formula & symmetry & case & functional & remark & result \\
\hline
AsCuOPd & P4/nmm & - & DFT-HSE06 & - & mean density of states in a window of roughly ±0.2 eV centred on E$_{F}$ 0.417 states/eV per atom \\
PtWZr$_{6}$ & I4/mmm & -1.6% strain applied along the [110] axis & DFT-r2SCAN & - & mean density of states in a window of roughly ±0.2 eV centred on E$_{F}$ 1.027 states/eV per atom; strain energy per atom 2.416 meV per atom; uniaxial stress (tension positive) -2.347 GPa \\
CMo$_{4}$NSi$_{2}$ & P$\bar{3}$m1 & - & HISS & - & mean density of states in a window of roughly ±0.2 eV centred on E$_{F}$ 0.586 states/eV per atom \\
AsTe$_{3}$ & P4/mmm & - & DFT (LDA) & - & mean density of states in a window of roughly ±0.2 eV centred on E$_{F}$ 0.506 states/eV per atom; average Fermi velocity 13.00 10⁵ m/s \\
CrNi2 & Cmcm & - & r2SCAN+rVV10 & - & mean density of states in a window of roughly ±0.2 eV centred on E$_{F}$ 0.739 states/eV per atom \\
Al$_{3}$Ru & P4/nmm & - & DFT-PBEsol & - & mean density of states in a window of roughly ±0.2 eV centred on E$_{F}$ 0.510 states/eV per atom \\
NbTa$_{3}$ & Immm & P = 8 GPa & DFT-PBEsol & - & mean density of states in a window of roughly ±0.2 eV centred on E$_{F}$ 1.296 states/eV per atom; average Fermi velocity 4.691 10⁵ m/s \\
IrNi & R$\bar{3}$m & - & HISS+SOC & - & mean density of states in a window of roughly ±0.2 eV centred on E$_{F}$ 0.700 states/eV per atom; average Fermi velocity 5.704 10⁵ m/s \\
AlGaRuZn & F$\bar{4}$3m & - & HSE03 & - & mean density of states in a window of roughly ±0.2 eV centred on E$_{F}$ 0.422 states/eV per atom; average Fermi velocity 6.949 10⁵ m/s \\
V2TaSn & Cmcm & - & revTPSS & - & mean density of states in a window of roughly ±0.2 eV centred on E$_{F}$ 0.833 states/eV per atom \\
La3As2Se & Immm & - & DFT-r2SCAN & - & mean density of states in a window of roughly ±0.2 eV centred on E$_{F}$ 0.305 states/eV per atom \\
Al$_{2}$As$_{3}$In$_{3}$N$_{2}$ & R3m & fixed In$_{3}$Al$_{2}$N$_{2}$P$_{3}$ cell & TPSS & - & mean density of states in a window of roughly ±0.2 eV centred on E$_{F}$ 0.068 states/eV per atom \\
LaNiO$_{2}$ & P4/mmm & (100) biaxial strain, ε = -1% & DFT-PBEsol & - & mean density of states in a window of roughly ±0.2 eV centred on E$_{F}$ 0.317 states/eV per atom; average Fermi velocity 4.859 10⁵ m/s; maximum spin magnetic moment on a single atom 0.000 Bohr magnetons; strain energy per atom 2.380 meV per atom; mean in-plane stress σ$_{∥}$ (positive = tensile) -3.080 GPa \\
NaMoCl6 & R-3 & +3% uniaxial strain along [0001], other dimensions held & DFT-r2SCAN & - & mean density of states in a window of roughly ±0.2 eV centred on E$_{F}$ 0.603 states/eV per atom; spin polarisation of the electronic states near the Fermi level 100 %; maximum spin magnetic moment on a single atom 0.836 Bohr magnetons; strain energy per atom 1.670 meV per atom; uniaxial stress (tension positive) 0.658 GPa \\
Nb$_{5}$V & Cmmm & - & HSE12+SOC & doubtful: it relaxed to a cell whose proportions differ from the given one's by over 8% & mean density of states in a window of roughly ±0.2 eV centred on E$_{F}$ 1.006 states/eV per atom \\
HfIr$_{6}$Ru & P4/mmm & - & AM05 & - & mean density of states in a window of roughly ±0.2 eV centred on E$_{F}$ 0.789 states/eV per atom \\
Rh2Ni3 & Immm & -1% biaxial strain in the (100) plane & HSE03 & - & mean density of states in a window of roughly ±0.2 eV centred on E$_{F}$ 0.415 states/eV per atom; spin polarisation of the electronic states near the Fermi level -46.09 %; maximum spin magnetic moment on a single atom 1.150 Bohr magnetons; strain energy per atom -14.08 meV per atom; mean in-plane stress σ$_{∥}$ (positive = tensile) -1.501 GPa \\
AgMgNiSc & F$\bar{4}$3m & fixed MgScPdNi cell & SOGGA & - & mean density of states in a window of roughly ±0.2 eV centred on E$_{F}$ 0.640 states/eV per atom; average Fermi velocity 5.497 10⁵ m/s; maximum spin magnetic moment on a single atom 0.000 Bohr magnetons \\
AsAu$_{4}$BiIn$_{2}$ & I4/mmm & - & HISS & doubtful: it relaxed to a cell whose proportions differ from the given one's by over 8% & mean density of states in a window of roughly ±0.2 eV centred on E$_{F}$ 0.287 states/eV per atom \\
Zn3GaAl & P63mc & - & DFT (LDA) & doubtful: the k-mesh, or the interpolation on it, may be too coarse & mean density of states in a window of roughly ±0.2 eV centred on E$_{F}$ 0.225 states/eV per atom \\
AlTiTa & P4/nmm & on the lattice of MgTiTa & DFT-r2SCAN & - & mean density of states in a window of roughly ±0.2 eV centred on E$_{F}$ 1.092 states/eV per atom; direction-averaged Drude plasma frequency 4.500 eV; basal-plane Drude plasma energy ħω_p 5.250 eV; c-axis Drude plasma frequency 2.368 eV; ρ$_{0λ}$ averaged over transport directions 9.447 10⁻¹⁶ Ω m²; product of resistivity and electron mean free path in the ab plane 7.009 10⁻¹⁶ Ω m² \\
InPd$_{3}$ & Pm$\bar{3}$m & -1.6% strain applied along the [110] axis & DFT-PBEsol & - & mean density of states in a window of roughly ±0.2 eV centred on E$_{F}$ 0.819 states/eV per atom; average Fermi velocity 3.541 10⁵ m/s; strain energy per atom 1.675 meV per atom; uniaxial stress (tension positive) -2.356 GPa \\
AgMo$_{2}$Rh & Pmmm & fixed Mo$_{2}$RhNi cell & DFT (LDA) & - & mean density of states in a window of roughly ±0.2 eV centred on E$_{F}$ 0.753 states/eV per atom; average Fermi velocity 4.177 10⁵ m/s \\
TiWN & P31m & - & HSEsol & - & mean density of states in a window of roughly ±0.2 eV centred on E$_{F}$ 0.299 states/eV per atom \\
Nb5TaIr2 & P-4m2 & - & DFT-HSE06 & - & mean density of states in a window of roughly ±0.2 eV centred on E$_{F}$ 0.370 states/eV per atom \\
CNb$_{3}$ & Cmcm & - & DFT-HSE06 & - & mean density of states in a window of roughly ±0.2 eV centred on E$_{F}$ 0.354 states/eV per atom \\
CuSnY & P6$_{3}$mc & - & OFR2 & - & mean density of states in a window of roughly ±0.2 eV centred on E$_{F}$ 0.149 states/eV per atom \\
CaIrRhO6 & P312 & - & DFT-PBEsol & - & mean density of states in a window of roughly ±0.2 eV centred on E$_{F}$ 0.732 states/eV per atom; spin polarisation of the electronic states near the Fermi level 58.33 %; G$_{H}$ 42.04 GPa; Hill-averaged Young's modulus 111.0 GPa; elastic stiffness coefficient c$_{11}$ 220.2 GPa; elastic stiffness coefficient c$_{12}$ 128.6 GPa \\
Y2LaNi & P4mm & - & r2SCAN+rVV10 & - & mean density of states in a window of roughly ±0.2 eV centred on E$_{F}$ 1.385 states/eV per atom; average Fermi velocity 2.637 10⁵ m/s \\
Nb$_{5}$Ta$_{2}$Ti & I4/mmm & fixed TiTa$_{2}$W$_{5}$ cell & DFT-HSE06 & - & mean density of states in a window of roughly ±0.2 eV centred on E$_{F}$ 1.083 states/eV per atom \\
Ca$_{2}$CuO$_{3}$ & Immm & biaxially strained by +2% in the (100) plane, cell otherwise fixed & MS0 & - & mean density of states in a window of roughly ±0.2 eV centred on E$_{F}$ 0.117 states/eV per atom \\
BaPdZn2Ga & Imm2 & at 2 GPa & rev-vdW-DF2 & - & mean density of states in a window of roughly ±0.2 eV centred on E$_{F}$ 0.499 states/eV per atom \\